Relaxed structures from a DFT study of interstitial Na at the 30° Shockley partial in C (Fd-3m)

They can include metastable forms and reference structures, such as a clean host or a free molecule. Learned potentials proposed many of the starting structures, and made any amorphous part.

The defect in the perfect supercell (C576Na, charge -1), relaxed in r2SCAN:
577
Lattice="13.0796 -12.3316 0 13.0796 12.3316 0 0 0 10.0687" pbc="T T T"
C 13.09 -10.788 -0.001
C 14.536 -10.279 0
C 10.184 -8.724 -0.001
C 14.527 -8.743 0.001
C 11.63 -8.214 0
C 15.972 -8.235 0.001
C 11.622 -6.678 0.001
C 15.959 -6.705 0.003
C 8.716 -6.168 -0.001
C 13.069 -6.167 0.002
C 17.394 -6.206 0.006
C 17.357 -4.683 0.02
C 8.714 -4.627 0
C 13.062 -4.626 0.003
C 5.814 -4.113 -0.001
C 10.163 -4.112 0.001
C 14.506 -4.114 0.007
C 5.815 -2.571 -0.001
C 10.162 -2.57 0.001
C 14.489 -2.568 0.011
C 23.329 -2.561 0.01
C 2.918 -2.057 -0.001
C 7.264 -2.056 0
C 11.609 -2.056 0.002
C 15.918 -2.055 0.02
C 20.774 -1.891 0.021
C 2.916 -0.514 -0.001
C 7.265 -0.514 0
C 11.615 -0.513 0.001
C 15.958 -0.515 0.008
C 20.429 -0.489 -0.001
C 24.734 -0.506 0
C 0.018 0.003 0
C 4.365 -0.001 0
C 8.716 0 0
C 13.066 0 0.002
C 17.424 -0.002 0.01
C 4.362 1.54 0
C 8.718 1.542 0
C 13.073 1.541 0.001
C 17.433 1.537 0.004
C 5.814 2.054 0
C 10.171 2.056 0
C 14.528 2.054 0.001
C 5.811 3.594 0.001
C 10.174 3.597 -0.001
C 14.532 3.595 0
C 7.267 4.107 0.003
C 11.628 4.111 -0.001
C 15.986 4.107 -0.001
C 7.266 5.645 0.005
C 8.73 6.16 0.001
C 8.751 7.7 0
C 10.21 8.224 0.001
C 14.551 9.762 -0.001
C 11.676 10.279 0.006
C 18.733 -4.16 0.079
C 18.401 -2.675 0.106
C 21.071 -4.094 1.238
C 19.631 -0.017 1.247
C 12.362 -10.272 1.259
C 12.355 -8.733 1.259
C 16.708 -8.74 1.26
C 9.448 -8.219 1.258
C 13.802 -8.224 1.26
C 9.443 -6.68 1.259
C 13.793 -6.685 1.262
C 18.15 -6.689 1.261
C 10.893 -6.166 1.26
C 15.238 -6.175 1.265
C 19.609 -6.164 1.259
C 6.539 -4.628 1.258
C 10.888 -4.626 1.26
C 15.221 -4.633 1.275
C 19.59 -4.618 1.266
C 7.989 -4.113 1.258
C 12.335 -4.112 1.263
C 16.651 -4.124 1.286
C 3.642 -2.571 1.258
C 7.988 -2.57 1.258
C 12.329 -2.569 1.264
C 16.613 -2.563 1.321
C 21.156 -2.538 1.253
C 5.091 -2.057 1.258
C 9.437 -2.056 1.259
C 13.771 -2.056 1.27
C 18.047 -2.059 1.317
C 22.601 -2.054 1.29
C 0.743 -0.512 1.259
C 5.09 -0.515 1.258
C 9.44 -0.514 1.259
C 13.787 -0.513 1.264
C 18.151 -0.522 1.264
C 22.563 -0.498 1.263
C 2.19 0 1.259
C 6.54 0 1.258
C 10.891 0.001 1.26
C 15.241 0.001 1.265
C 24.005 0.01 1.262
C 2.185 1.54 1.259
C 6.54 1.541 1.259
C 10.895 1.542 1.259
C 15.251 1.541 1.261
C 19.624 1.53 1.253
C 23.995 1.55 1.258
C 3.635 2.053 1.26
C 7.992 2.055 1.259
C 12.349 2.056 1.259
C 16.708 2.053 1.26
C 21.083 2.058 1.255
C 7.993 3.595 1.259
C 12.353 3.596 1.258
C 16.712 3.593 1.258
C 21.074 3.596 1.258
C 5.082 4.106 1.261
C 9.448 4.11 1.259
C 13.807 4.109 1.258
C 18.166 4.105 1.257
C 9.451 5.65 1.258
C 18.167 5.647 1.257
C 13.811 5.65 1.258
C 10.908 6.166 1.258
C 15.264 6.163 1.258
C 19.619 6.162 1.257
C 10.92 7.708 1.259
C 15.269 7.705 1.258
C 12.373 8.221 1.26
C 16.719 8.218 1.258
C 12.388 9.764 1.264
C 13.83 10.276 1.261
C 13.089 -10.788 2.517
C 14.538 -10.276 2.518
C 10.174 -8.734 2.517
C 14.532 -8.736 2.518
C 11.624 -8.221 2.518
C 15.982 -8.224 2.519
C 7.264 -6.683 2.516
C 11.618 -6.681 2.519
C 15.975 -6.684 2.521
C 8.715 -6.168 2.517
C 13.066 -6.169 2.521
C 17.427 -6.169 2.521
C 8.713 -4.626 2.518
C 13.057 -4.628 2.525
C 17.414 -4.628 2.526
C 5.814 -4.113 2.516
C 10.162 -4.112 2.519
C 14.499 -4.115 2.53
C 18.877 -4.107 2.522
C 5.816 -2.571 2.516
C 10.16 -2.57 2.519
C 14.482 -2.569 2.541
C 18.874 -2.567 2.511
C 23.308 -2.564 2.53
C 2.92 -2.057 2.517
C 7.264 -2.056 2.517
C 11.606 -2.056 2.522
C 20.353 -2.052 2.489
C 2.917 -0.514 2.517
C 7.265 -0.514 2.517
C 11.614 -0.513 2.52
C 15.961 -0.514 2.527
C 20.353 -0.517 2.505
C 24.729 -0.51 2.519
C 0.017 0.003 2.518
C 4.365 0 2.517
C 8.716 0 2.517
C 13.065 0.001 2.521
C 17.429 0.001 2.519
C 21.815 0.003 2.513
C 4.363 1.541 2.517
C 8.718 1.541 2.517
C 13.072 1.542 2.519
C 17.434 1.539 2.518
C 21.807 1.542 2.514
C 18.894 2.049 2.512
C 5.814 2.055 2.518
C 10.17 2.056 2.517
C 14.527 2.056 2.518
C 23.26 2.057 2.516
C 5.812 3.595 2.518
C 10.173 3.597 2.516
C 14.532 3.596 2.517
C 18.893 3.591 2.514
C 7.266 4.112 2.516
C 11.627 4.111 2.516
C 15.986 4.108 2.517
C 20.346 4.108 2.515
C 15.989 5.649 2.516
C 7.263 5.654 2.514
C 11.632 5.651 2.516
C 8.721 6.17 2.512
C 13.087 6.164 2.516
C 17.442 6.162 2.516
C 8.721 7.714 2.503
C 13.094 7.706 2.517
C 17.444 7.704 2.516
C 10.19 8.225 2.514
C 14.546 8.219 2.517
C 14.552 9.762 2.518
C 11.666 10.277 2.528
C 15.912 -2.057 2.551
C 12.359 -10.275 3.775
C 12.353 -8.735 3.776
C 16.712 -8.735 3.776
C 9.445 -8.222 3.775
C 13.804 -8.222 3.777
C 9.441 -6.682 3.776
C 13.797 -6.682 3.778
C 18.161 -6.68 3.776
C 10.891 -6.168 3.777
C 15.248 -6.168 3.779
C 19.616 -6.164 3.773
C 6.539 -4.627 3.775
C 10.886 -4.626 3.778
C 15.239 -4.627 3.782
C 19.613 -4.621 3.772
C 7.988 -4.112 3.776
C 12.332 -4.113 3.781
C 16.694 -4.113 3.782
C 21.074 -4.106 3.764
C 3.644 -2.571 3.775
C 7.987 -2.57 3.776
C 12.326 -2.569 3.784
C 16.686 -2.57 3.783
C 21.078 -2.565 3.755
C 5.092 -2.057 3.775
C 9.435 -2.056 3.777
C 13.769 -2.057 3.786
C 18.156 -2.057 3.771
C 22.547 -2.053 3.769
C 0.743 -0.512 3.775
C 5.091 -0.514 3.775
C 9.439 -0.514 3.776
C 13.788 -0.513 3.781
C 18.16 -0.514 3.773
C 22.539 -0.512 3.77
C 2.191 0.001 3.775
C 6.541 0 3.775
C 10.89 0.001 3.777
C 15.244 0.003 3.78
C 19.622 -0.002 3.766
C 23.994 0.002 3.773
C 2.187 1.542 3.776
C 6.541 1.541 3.775
C 10.895 1.542 3.776
C 15.252 1.543 3.778
C 19.62 1.538 3.771
C 23.987 1.543 3.774
C 3.637 2.055 3.776
C 7.992 2.056 3.775
C 12.348 2.056 3.776
C 16.709 2.056 3.776
C 21.076 2.054 3.772
C 7.993 3.597 3.774
C 12.353 3.596 3.775
C 16.711 3.595 3.775
C 21.072 3.594 3.774
C 5.085 4.111 3.776
C 9.447 4.112 3.773
C 13.807 4.11 3.775
C 18.166 4.107 3.773
C 13.811 5.65 3.774
C 18.167 5.648 3.774
C 9.448 5.655 3.771
C 10.905 6.166 3.773
C 15.265 6.163 3.774
C 19.618 6.163 3.775
C 10.911 7.707 3.772
C 15.27 7.704 3.774
C 12.369 8.221 3.774
C 16.721 8.218 3.774
C 12.384 9.765 3.776
C 13.83 10.276 3.777
C 13.088 -10.788 5.032
C 14.538 -10.276 5.033
C 10.173 -8.735 5.033
C 14.533 -8.735 5.034
C 11.625 -8.222 5.034
C 15.984 -8.222 5.035
C 7.264 -6.683 5.033
C 11.619 -6.681 5.035
C 15.979 -6.681 5.035
C 8.715 -6.168 5.034
C 13.069 -6.168 5.035
C 17.433 -6.166 5.035
C 8.712 -4.626 5.035
C 13.063 -4.626 5.037
C 17.427 -4.625 5.035
C 5.814 -4.113 5.034
C 10.161 -4.112 5.035
C 14.512 -4.113 5.037
C 18.887 -4.11 5.027
C 5.815 -2.571 5.034
C 10.158 -2.57 5.036
C 14.505 -2.57 5.036
C 18.885 -2.567 5.019
C 23.276 -2.565 5.024
C 2.922 -2.057 5.032
C 7.264 -2.056 5.034
C 11.603 -2.056 5.037
C 15.961 -2.057 5.035
C 20.355 -2.052 5.013
C 2.918 -0.514 5.033
C 7.265 -0.514 5.034
C 11.613 -0.513 5.036
C 15.973 -0.513 5.036
C 20.351 -0.512 5.023
C 24.724 -0.511 5.029
C 0.015 0.002 5.031
C 4.366 0 5.033
C 8.715 0 5.034
C 13.065 0.002 5.036
C 17.432 0.003 5.032
C 21.81 0.001 5.027
C 4.364 1.541 5.034
C 8.718 1.541 5.033
C 13.073 1.543 5.035
C 17.435 1.542 5.032
C 21.805 1.542 5.03
C 5.815 2.055 5.034
C 10.17 2.056 5.033
C 14.527 2.056 5.035
C 18.892 2.054 5.03
C 23.258 2.056 5.031
C 5.813 3.596 5.033
C 10.173 3.596 5.032
C 14.532 3.596 5.034
C 18.892 3.594 5.032
C 7.267 4.11 5.032
C 11.628 4.11 5.032
C 15.986 4.108 5.034
C 20.345 4.108 5.032
C 15.989 5.649 5.033
C 7.266 5.651 5.03
C 11.632 5.651 5.031
C 8.723 6.168 5.029
C 13.087 6.164 5.032
C 17.442 6.162 5.033
C 8.725 7.711 5.027
C 13.095 7.705 5.03
C 17.444 7.704 5.033
C 10.186 8.223 5.028
C 14.547 8.219 5.031
C 14.556 9.762 5.031
C 11.653 10.278 5.027
C 12.361 -10.274 6.29
C 12.354 -8.734 6.291
C 16.712 -8.736 6.292
C 9.446 -8.221 6.291
C 13.804 -8.222 6.292
C 9.442 -6.681 6.292
C 13.798 -6.681 6.293
C 18.161 -6.682 6.292
C 10.892 -6.167 6.293
C 15.248 -6.169 6.293
C 6.539 -4.627 6.292
C 10.887 -4.626 6.293
C 15.24 -4.627 6.293
C 19.617 -4.629 6.28
C 7.988 -4.112 6.293
C 12.335 -4.112 6.293
C 16.691 -4.114 6.291
C 21.083 -4.106 6.288
C 3.644 -2.571 6.292
C 7.988 -2.57 6.293
C 12.329 -2.57 6.291
C 16.676 -2.57 6.286
C 21.103 -2.558 6.265
C 5.092 -2.057 6.292
C 9.436 -2.056 6.294
C 13.774 -2.057 6.29
C 18.135 -2.047 6.261
C 22.566 -2.049 6.277
C 0.745 -0.512 6.288
C 5.091 -0.515 6.292
C 9.439 -0.514 6.293
C 13.789 -0.513 6.293
C 18.156 -0.507 6.288
C 22.547 -0.506 6.284
C 2.192 0.001 6.29
C 6.541 0 6.292
C 10.89 0.001 6.294
C 15.245 0.001 6.293
C 19.622 0.006 6.283
C 23.999 0.005 6.286
C 2.187 1.542 6.291
C 6.541 1.541 6.292
C 10.895 1.542 6.293
C 15.253 1.541 6.293
C 19.62 1.542 6.287
C 23.99 1.546 6.289
C 3.637 2.055 6.292
C 7.993 2.054 6.291
C 12.349 2.056 6.293
C 16.709 2.053 6.293
C 21.077 2.056 6.289
C 7.994 3.594 6.289
C 12.353 3.596 6.292
C 16.712 3.593 6.293
C 21.073 3.595 6.29
C 5.085 4.109 6.292
C 9.449 4.109 6.289
C 13.807 4.11 6.292
C 18.166 4.106 6.292
C 9.453 5.648 6.286
C 13.811 5.65 6.291
C 18.167 5.648 6.292
C 6.54 6.161 6.287
C 10.909 6.165 6.288
C 15.265 6.163 6.291
C 19.618 6.163 6.292
C 10.921 7.707 6.283
C 15.269 7.705 6.291
C 12.375 8.221 6.285
C 16.72 8.218 6.291
C 12.391 9.765 6.28
C 13.833 10.277 6.284
C 13.092 -10.786 7.548
C 14.539 -10.276 7.549
C 10.176 -8.732 7.549
C 11.627 -8.219 7.55
C 17.41 -4.635 7.548
C 14.507 -4.115 7.55
C 18.864 -4.139 7.518
C 14.49 -2.57 7.541
C 23.337 -2.559 7.52
C 18.822 -2.549 7.465
C 2.919 -2.057 7.549
C 15.921 -2.058 7.536
C 20.423 -2.001 7.48
C 2.916 -0.514 7.55
C 15.963 -0.516 7.55
C 20.366 -0.497 7.534
C 24.737 -0.505 7.542
C 0.02 0.005 7.546
C 21.829 0.016 7.543
C 21.813 1.549 7.547
C 23.265 2.063 7.548
C 5.812 3.593 7.55
C 10.174 3.596 7.55
C 7.269 4.105 7.547
C 11.628 4.11 7.55
C 20.346 4.108 7.55
C 7.269 5.64 7.544
C 11.633 5.651 7.548
C 8.732 6.159 7.543
C 13.087 6.165 7.549
C 8.757 7.7 7.537
C 13.095 7.706 7.547
C 10.213 8.224 7.537
C 14.546 8.219 7.548
C 14.551 9.762 7.548
C 11.681 10.28 7.529
C 14.532 -8.736 7.55
C 15.982 -8.225 7.551
C 7.264 -6.683 7.55
C 11.62 -6.68 7.551
C 15.974 -6.686 7.552
C 8.716 -6.168 7.551
C 13.069 -6.168 7.551
C 17.425 -6.175 7.551
C 8.714 -4.626 7.551
C 13.062 -4.627 7.551
C 5.814 -4.113 7.551
C 10.163 -4.112 7.552
C 5.815 -2.571 7.551
C 10.161 -2.57 7.552
C 7.264 -2.056 7.552
C 11.609 -2.056 7.552
C 7.265 -0.514 7.551
C 11.615 -0.513 7.552
C 4.365 -0.001 7.55
C 8.716 0 7.552
C 13.067 0.001 7.552
C 17.427 -0.004 7.555
C 4.363 1.54 7.551
C 8.718 1.542 7.551
C 13.073 1.542 7.552
C 17.435 1.536 7.552
C 18.894 2.048 7.551
C 5.814 2.054 7.55
C 10.171 2.056 7.551
C 14.528 2.055 7.552
C 14.532 3.595 7.551
C 18.893 3.591 7.551
C 15.987 4.107 7.551
C 15.989 5.648 7.551
C 17.442 6.162 7.551
C 17.444 7.704 7.551
C 12.366 -10.268 8.807
C 12.357 -8.73 8.809
C 16.706 -8.743 8.81
C 9.448 -8.219 8.808
C 13.803 -8.222 8.809
C 9.443 -6.68 8.809
C 13.795 -6.683 8.81
C 18.144 -6.7 8.812
C 10.893 -6.166 8.81
C 15.24 -6.175 8.811
C 19.598 -4.729 8.802
C 6.539 -4.628 8.809
C 10.889 -4.625 8.81
C 15.229 -4.633 8.809
C 7.989 -4.113 8.81
C 12.337 -4.112 8.811
C 16.667 -4.124 8.811
C 21.181 -4.147 8.797
C 3.642 -2.571 8.809
C 7.989 -2.57 8.81
C 12.332 -2.569 8.811
C 16.607 -2.57 8.795
C 21.348 -2.465 8.82
C 5.091 -2.057 8.809
C 9.438 -2.056 8.811
C 13.776 -2.056 8.811
C 22.689 -2.016 8.78
C 0.743 -0.512 8.807
C 5.09 -0.515 8.81
C 9.44 -0.514 8.81
C 13.789 -0.514 8.811
C 18.138 -0.522 8.826
C 22.589 -0.473 8.8
C 2.19 0 8.808
C 6.54 0 8.81
C 10.892 0.001 8.811
C 15.243 -0.001 8.813
C 19.628 -0.023 8.813
C 24.019 0.025 8.803
C 2.185 1.54 8.809
C 6.54 1.541 8.81
C 10.896 1.542 8.81
C 15.252 1.54 8.811
C 19.623 1.527 8.808
C 24.003 1.559 8.806
C 3.634 2.052 8.809
C 7.993 2.055 8.81
C 12.349 2.055 8.81
C 16.709 2.051 8.812
C 21.083 2.057 8.808
C 7.994 3.596 8.809
C 12.353 3.596 8.809
C 16.712 3.592 8.81
C 21.074 3.595 8.807
C 5.078 4.101 8.809
C 9.449 4.11 8.808
C 13.807 4.109 8.809
C 18.166 4.104 8.809
C 9.454 5.649 8.807
C 18.167 5.647 8.809
C 13.811 5.65 8.809
C 6.531 6.126 8.807
C 10.91 6.165 8.807
C 15.264 6.163 8.809
C 19.619 6.162 8.809
C 10.924 7.708 8.806
C 15.268 7.705 8.808
C 12.375 8.221 8.806
C 16.719 8.218 8.809
C 12.387 9.764 8.805
C 13.829 10.276 8.807
C 17.983 -2.047 8.852
Na 19.68 -2.928 9.019
C 7.265 -6.684 10.067
C 21.851 0.06 10.065
C 21.837 1.575 10.065
C 18.894 2.044 10.067
C 23.275 2.079 10.067
C 18.893 3.589 10.067
C 20.346 4.106 10.067
C 15.989 5.648 10.068
C 11.633 5.652 10.067
C 13.087 6.165 10.067
C 17.442 6.162 10.067
C 13.095 7.706 10.067
C 17.444 7.704 10.068
C 14.545 8.219 10.067
